Simulation summary

At the HSEsol level, MnFeCo20Ni2 [Amm2] (remark: doubtful: it includes the strain energy of another functional's geometry) shows a formation energy referenced to the Pmm2 phases of FeCo10Ni and MnCo10Ni of -1.772 meV per atom.